r2SCAN+rVV10 predicts that TlLa₃S₆ (Cmc2₁) has a Tl–S nearest-neighbor distance of 2.49 Å and a La–S nearest-neighbor distance of 2.82 Å. r2SCAN+U gives AgVF₅ (C2/c) an Ag 4d orbital occupancy per atom of 9.9, a DOS-weighted average of E − E_VBM over occupied Ag 4d states of -0.81 eV, a V 3d orbital occupancy per atom of 2.7, a DOS-weighted average of E − E_VBM over occupied V 3d states of -4.45 eV, a F 2p orbital occupancy per atom of 5.5 and a DOS-weighted average of E − E_VBM over occupied F 2p states of -4.64 eV. DFT (r2SCAN) gives calcium hexafluoroarsenate (P-4m2) an electronic band gap at the r2SCAN level without SOC of 6.39 eV. DFT (r2SCAN) gives BaSrPdPt (Amm2) a Ba 5p orbital occupancy per atom of 6.0, a normalized first moment of the occupied Ba 5p projected density of states about EF of -13.33 eV, a Pd 4d orbital occupancy per atom of 9.7, a normalized first moment of the occupied Pd 4d projected density of states about EF of -2.29 eV, a Pt 5d orbital occupancy per atom of 9.5 and a normalized first moment of the occupied Pt 5d projected density of states about EF of -2.28 eV. DFT (r2SCAN) gives MgPtIn (P-62m) an absorptive part of the interband relative permittivity at 3 eV of 7.2 and an absorptive part of the interband relative permittivity at 5 eV of 6.7. DFT (r2SCAN) predicts that Na₂AlSi₃O₈(OH) (P-1) has a valence-band separation Ev1 − Ev2 of 0.00 eV. r2SCAN+rVV10 gives NaAg₂TcCl₈ (P2/m) a Tc–Cl nearest-neighbor distance of 2.35 Å, an Ag–Cl nearest-neighbor distance of 2.50 Å and a Na–Cl nearest-neighbor distance of 2.73 Å. r2SCAN+U predicts that Ca₃Fe₂Si₃O₁₂ (Ia-3d) has a Vzz at the Si nucleus of -1.57 ×10²¹ V/m², a quadrupole asymmetry parameter for silicon of 0.00, a Vzz at the O nucleus of 6.49 ×10²¹ V/m², a quadrupole asymmetry parameter for oxygen of 0.45, a magnitude of the O quadrupole coupling constant of 4.02 MHz and a max. NQR freq. (O) of 1.16 MHz. r2SCAN+rVV10 gives C₁₄H₉ClF₂O₂S (P-1) a calculated band gap of 3.46 eV. r2SCAN+rVV10 predicts that Tl2CeNdS4 (P2/m) has an electron effective mass of 4.40 m0. DFT (r2SCAN) predicts that Tl₂UF₈ (I4/mmm) has a me* in the ab plane of 47 m0 and a me*[001] of 24 m0. r2SCAN+rVV10 gives C₁₂H₁₀Br₂Se₂ (P2₁) a mh* along b of 1.5 m0 and a hole effective mass along the a axis of 1.6 m0.